PtAl2 (Fm-3m), fluorite-type structure, in hydrostatic tension / r2SCAN (remark: not checked against measurements; approximate; only a few wavevectors were tested) / soft-phonon-limited theoretical strength (true stress): 21.3 GPa / average linear strain ΔL/L0 at the first loss of stability: 10.3 %
monoclinic HfO2 (#14), F interstitial complexed with Hf-site Nb (F_i–Nb_Hf), charge +1, spin 1/2, about C1 symmetry, nucleus: F with 2 O at 2.09 to 2.34 Å and 3 Hf at 2.23 to 2.42 Å, part of the defect, 2.09 Å from the atom with the most spin / r²SCAN on HSE06 geometries / Voronoi spin population of the atom: 0.096 electrons
rutile TiO2 (P42/mnm), Ir on Ti's site, charge +2, spin 3/2, about D2h symmetry, nucleus: O with 3 Ti at 1.93 to 2.00 Å, 3.5 Å from the atom with the most spin, mean of 4 alike / r²SCAN on HSE06 geometries / Voronoi spin population of the atom: 0.010 electrons
AlN, Al-site Ti complexed with Al-site Ca (TiAl–CaAl), charge 0, atom: Ti with 4 N at 1.85 to 1.96 Å, part of the defect / r2SCAN / ground-state partial charge on titanium from Bader analysis: 1.97 e
Mo3Al (#223), bound B–vacancy pair, with the vacancy on the Al site,, B at a site neighboring 12 Mo / r2SCAN / nearest B–Mo separation: 2.70 angstrom / off-centre distance of boron from the closest ideal aluminum site (vacated): 0.00 angstrom
the reaction RuCl4* + Si* → RuCl3* + SiCl* on Ru/Si-terminated CsCl-type RuSi(110) precovered with 14.4 Si per nm², 0.97 nm² cell / r²SCAN+rVV10//rev-vdW-DF2 (remark: the same calculation in rev-vdW-DF2 missed its lab check on clean surfaces' barriers; the surface itself rearranges; only an estimate, as no saddle converged; it binds differently on the clean surface) / coverage-induced shift of the transition-state energy from its clean-surface value, both relative to the gas phase: 2.89 eV
Zn2SnO4 (P4122), interstitial Ti / DD-RSH-CAM (remark: a lower state may be missing; the guest may have taken a host atom's site; this method missed its lab check on levels) / emission bandwidth at 300 K for hole capture by a center of charge +3: 0.73 eV
monoclinic P21/c HfO2 with 3.12% anion-site N doping and 1.56% of O sites vacant for charge compensation, clamping: polar-phase (001) plane at 0% biaxial strain, orientation: lowest in energy for this phase, cell: Hf32O61N2 / PBEsol (remark: not checked against measurements) / shortest pseudocubic lattice parameter: 5.020 angstrom / median of the three pseudocubic lattice parameters: 5.224 angstrom / longest pseudocubic lattice parameter: 5.271 angstrom
reaction Ir(acac)(CO)2* → Ir(CH3C(O)CC(CH3)O)(CO)2* + H* on Ir(211) precovered with 7.7 CO per nm², 1.82 nm² cell, acac: acetylacetonate / harmonic transition-state theory on RPBE//rev-vdW-DF2 (remark: an adsorbed state may be short-lived; it may split as it lands; the barrier may be far too high, as the path may not begin at the reactant's lowest pose; may be too fast, as any rise to the separated fragments isn't counted; the reactant is unbound in this method, so this means little) / log10(kf/s⁻¹) at 200 °C: 7.1 / log10(kf/s⁻¹) at 300 °C: 8.2 / log10(kf/s⁻¹) at 400 °C: 8.9
polar orthorhombic (Pca21) ZrO2 with Sc on 3.12% of the cation sites and V on 3.12% of the cation sites, stress-free, one quasi-random Zr30ScVO64 cell, uniform polarization reversal with oxygen crossing the cation planes, through Pbcm / r²SCAN+rVV10 / mean anion displacement between the two polarization states, relative to the cations: 0.741 angstrom / average effective charge carried by an anion during switching: -2.03 e
non-crystalline In–Ga–Zn oxide with [In]:[Ga]:[Zn] = 4:1:1, O atom (bonded to 1 In, 1 Ga and 1 Zn; 2.80 Å from the defect) at an O vacancy holding two H (charge +2; as one H on metal and a hydroxyl; the missing O was bonded to 4 In; nearest metals In at 2.1 Å, In at 2.3 Å, In at 2.5 Å, In at 2.6 Å and Ga at 3.3 Å) / r2SCAN (remark: not checked against measurements; a learned potential made the glass; without the cell's charged background, about 0.2 eV higher per unit of positive charge; with the core hole its sign may differ) / initial-state O 1s binding energy relative to the average for oxygen in the defect-free film: -0.11 eV / initial-state O 1s core-level shift (CLS) from the same atom's binding energy in the pristine structure: 0.08 eV
GeO2(110) (rutile) with a fluorinated surface of 5.6 terminal and 5.6 bridging F per square nanometre, etch step *GeF2 + *O + HF(g) + H2O(g) → *GeF2-F + *O-H + H2O(g) (HF splitting its H-F bond over GeF2 and O, with H2O as the proton's relay), before the step the site Ge has bonds of 1.84, 1.84, 1.86 and 1.86 (to O) and 1.92 and 1.92 Å (to F), 1.07 nm² slab cell / r²SCAN+rVV10 (remark: other bonds change too; sensitive to the slab's thickness; the saddle covers only part of the step) / μ⊥(TS) − μ⊥(initial surface) per cell, positive toward the vacuum: 0.31 e Å
zinc-blende ZnS, S-on-Zn antisite defect (SZn), total spin moment of 1 μB in the +1 charge state and 0 μB in the 0 charge state / HSE06 + one-dimensional multiphonon theory (remark: the carrier changes its orbital on the way; from an extrapolated curve; such values missed their lab check badly, and real capture can be far faster) / direct multiphonon hole capture cross-section at 300 K, charge state 0: 1.1e-14 cm² / direct multiphonon hole capture cross-section at 150 K, charge state 0: 1.7e-14 cm² / direct multiphonon hole capture cross-section at 450 K, charge state 0: 7.8e-15 cm² / direct multiphonon rate coefficient for hole capture at T = 300 K into the defect with initial charge q = 0: 1.2e-07 cm³/s / activation energy of the hole capture cross section near 300 K for charge state 0: -0.02 eV
amorphous gallium zinc oxide with an atomic Ga:Zn ratio of 2:1, H atom (neighbours Ga at 1.52 Å (which has 3 O); nearest O at 2.54 and 2.80 Å) at an O vacancy holding one H (charge -1; as H on metal; the missing O was bonded to 3 Ga; nearest metals Ga at 1.6 Å, Ga at 1.7 Å, Ga at 2.2 Å, Zn at 3.3 Å and Ga at 3.5 Å) / HSE06 on r²SCAN geometries (remark: such values missed their lab check, which had only other elements; a learned potential made the glass; metals trap two of the electrons) / quadrupolar coupling C_Q(²H): 0.085 MHz / EFG asymmetry parameter η: 0.03
complex of hydrogen with silicon-site phosphorus close to where Si3N4 meets (001)-oriented Si, at a depth of 9.3 Å in the Si from interface 1 / HISS (remark: one site in one model; shallow levels aren't counted; the passivant doesn't stay bonded at the defect; its depth differs with its charge) / stable charge state at the Si VBM: 2 e / equilibrium defect charge for the Fermi level at EC of Si: 0.00 e
interstitial O near the HfO2/GaN(0001) interface, 4.4 Å into the amorphous HfO2 from interface 2, the N face, (000-1), of GaN against HfO2, bonded to 3 Hf + 1 O at charge 0, bonded to 4 Hf at charge -2, Fermi level at the VBM of GaN, against O2 molecules / HISS (remark: one site in one model; not converged with the cell's size; not checked against measurements) / formation energy, charge state -1: 1.89 eV / formation energy, charge state -2: 2.84 eV